gaseous AsH2(NEtMe), name: (ethylmethylamino)arsine | ωB97X-D3(BJ) | shortest centre–ligand As–H bond distance: 1.522 Å | maximum As–H distance (central atom to ligand): 1.537 Å | arsenic–nitrogen distance: 1.840 Å | angle H-As-H: 92 deg | min ∠H-As-N: 96 deg | maximum H-As-N angle: 100 deg